BiSb3S6 (space group Pm); SCAN+rVV10; atomic volume: 25 A^3/atom
GaPV2O8 (space group C2/m), on the lattice of AlGaV2O8; r²SCAN (remark: without LO-TO splitting); highest-frequency Γ mode without LO–TO splitting: 936 cm^-1
monoclinic In2S3 (space group C2/c, no. 15); HSE; calculated band gap Eg: 1.4 eV; vs experimental value: In2S3 (β, I41/amd): band gap = 2.0 eV
Cu2HgTiSSe3 (space group Cm); CAM-B3LYP; atomic volume: 23 A^3/atom
theta-TaN (space group P-6m2, no. 187), -1.5% biaxial strain in the (10-10) plane; HSE (remark: without LO-TO splitting); highest-frequency Γ mode without LO–TO splitting: 606 cm^-1
orthorhombic Sr2CaMgZn2N4 (space group Amm2, no. 38); r²SCAN; orientationally averaged effective hole mass (harmonic average): 0.734 m₀
chalcopyrite AgAlSe2 (space group I-42d); r²SCAN; lowest ω_opt(Γ) (< 0 if imaginary): 27.74 cm^-1; relative permittivity εr (electronic contribution, averaged over directions): 6.099; average κL at 300 K: 0.931 W/m-K; lattice contribution to the thermal conductivity normal to the c axis at 300 K: 0.998 W/m-K; lattice thermal conductivity in the c direction at 300 K: 0.798 W/m-K; isotopically pure lattice thermal conductivity κ_pure at 300 K, averaged over x, y and z: 0.935 W/m-K
hexagonal FeGa2Si (space group P63/mmc, no. 194), -3.6% biaxial strain in the (0001) plane, other dimensions held; r²SCAN; mean nearest-neighbour (NN) spacing: 2.374 Å; min. Fe–1NN distance: 2.212 Å; largest Fe–ligand distance in the first coordination shell: 2.589 Å